Formula & Symmetry & Case & Functional & Remark & ⁵⁷Fe Fermi contact coupling [MHz] & Anisotropic ⁵⁷Fe hyperfine coupling constant b (A∥ = a + 2b) [MHz] \\
\hline
β-Ga2O3 & - & Fe-on-Ga substitution, charge -1, spin 2, on the Ga site with 6 O at a mean 2.00 Å, about Cs symmetry, nucleus: Fe with 6 O at 2.01 to 2.22 Å, part of the defect and with the most spin & HSE & transition-metal guests' couplings missed their lab check; the orbital term is left out, and may be large & -21.6 & 5.70 \\
wurtzite GaN & P63mc & Fe on Ga's site next to Si on Ga's site, charge +1, spin 5/2, about C1 symmetry, nucleus: Fe with 4 N at 1.95 to 2.03 Å, part of the defect and with the most spin & DD-PBE0 on HSE06 geometries & transition-metal guests' couplings missed their lab check; the orbital term is left out, and may be large & -14.3 & -0.11 \\